HSE06 ΔSCF on r²SCAN+rVV10 geometries run on GaN(0001), with OH on three in four of the top Ga atoms and H2O on the rest, Si atom (in SiH3; bonded to 3 H, and to O of the surface) of the adsorbed product of the step O-H* + SiH3(NiPr2) → O-SiH3* + HNiPr2, coverage 0.95 per nm² (remark: not checked against measurements; the slab has an unscreened polarization field; the surface is metastable, as it has a lower form; the product may have lower forms) finished: chemical shift of the silicon 2p3/2 binding energy relative to silicon bound to 3 H and N in SiH3(NiPr2) vapour = -0.57 eV
HSE06 ΔSCF on r²SCAN+rVV10 geometries run on bare (111) slab of bixbyite-phase In2O3, Si atom (in Cl3Si; bonded to 3 Cl, and to O of the surface) of reacted SiCl4 (split into Cl3Si (on O) and Cl (on In)), adsorbed at an areal density of 0.56/nm² (remark: not checked against measurements; other products may be lower) finished: EB(Si 2p3/2) − EB(Si 2p3/2 of Si bonded to 4 Cl in gas-phase SiCl4) = -1.38 eV
HSE06 ΔSCF on r²SCAN+rVV10 geometries run on bare wurtzite ZnO(10-10) surface, Si atom (in H4Si2; bonded to 2 H and Si, and to O of the surface; one of 2 alike) of reacted Si2H6 (split into H4Si2 (on O and Zn) and 2 × H (on Zn)), adsorbed at an areal density of 0.75/nm² (remark: not checked against measurements; other products may be lower) finished: Si 2p3/2 binding energy minus that of Si bonded to 3 H and Si in gaseous Si2H6 = -0.09 eV
PBEsol ΔSCF on r²SCAN+rVV10 geometries run on W(110) (clean surface), Si atom (bonded to 4 Cl) of intact adsorbed SiCl4, adsorbed at an areal density of 0.88/nm² (remark: not checked against measurements; at best metastable, as a reacted form is lower) finished: work-function-corrected Si 2p3/2 binding energy shift vs. Si with 4 bonded Cl neighbours in SiCl4 vapour (Φ of the adsorbate-free surface added) = -2.09 eV
r²SCAN ΔSCF on r²SCAN+rVV10 geometries run on clean (0001) surface of hexagonal La2O3, Si atom (in Cl4Si2; bonded to 2 Cl and Si, and to O of the surface; one of 2 alike) of reacted Si2Cl6 (split into Cl4Si2 (on La and O) and 2 × Cl (on La)), adsorbed at an areal density of 0.83/nm² (remark: not checked against measurements; other products may be lower; a little less sure, as it converged slowly) finished: Si 2p3/2 binding energy minus that of Si bonded to 3 Cl and Si in gaseous Si2Cl6 = -2.50 eV, final-state contribution to the Si 2p3/2 core-level shift relative to Si bonded to 3 Cl and Si in gas-phase Si2Cl6 = -0.96 eV
PBEsol ΔSCF on r²SCAN+rVV10 geometries run on α-quartz SiO2(10-10) with 7.6 vicinal silanols per nm², Si atom (in C5H16NSi, which has no bond to the surface; bonded to N and 3 C) of reacted SiMe3(NMe2) (turned into C5H16NSi (with H from the slab, with no bond to the surface)), coverage 0.76 per nm² (remark: not checked against measurements; other products may be lower) finished: binding-energy shift ΔEB of the Si 2p3/2 level from that of Si bound to N and 3 C in gaseous (CH3)3SiN(CH3)2 = 1.35 eV
r²SCAN ΔSCF on r²SCAN+rVV10 geometries run on H/Si0.5Ge0.5(100)-(2×1) with two H per dimer, one on each atom, Si atom (in Cl3Si; bonded to 3 Cl, and to Si of the surface) of the adsorbed product of the step Si-H* + SiCl4 → Si-SiCl3* + HCl, adsorbed at an areal density of 0.82/nm² (remark: not checked against measurements; one random arrangement of the alloy; the product may have lower forms) finished: EB(Si 2p3/2) − EB(Si 2p3/2 of Si bonded to 4 Cl in gas-phase SiCl4) = -3.24 eV, initial-state contribution to the silicon 2p3/2 chemical shift from silicon with 4 bonded chlorine neighbours in SiCl4 vapour = -1.19 eV, final-state relaxation contribution to the Si 2p3/2 chemical shift from silicon bonded to 4 chlorine atoms in the free SiCl4 molecule = -2.05 eV
r²SCAN ΔSCF on r²SCAN+rVV10 geometries run on Rh(111) (clean surface), Si atom (bonded to H and 3 Cl) of intact adsorbed SiHCl3, adsorbed at an areal density of 1.01/nm² (remark: not checked against measurements; at best metastable, as a reacted form is lower) finished: ΔBE(Si 2p3/2) vs. Si bonded to H and 3 Cl in SiHCl3(g) (adsorbate-free surface work function added) = -1.30 eV, initial-state part of the Si 2p3/2 shift (relative to Si bonded to H and 3 Cl in gaseous SiHCl3, after adding the adsorbate-free surface's work function) = 1.25 eV, final-state (screening) part of the Si 2p3/2 shift (relative to Si bonded to H and 3 Cl in gaseous SiHCl3, after adding the adsorbate-free surface's work function) = -2.55 eV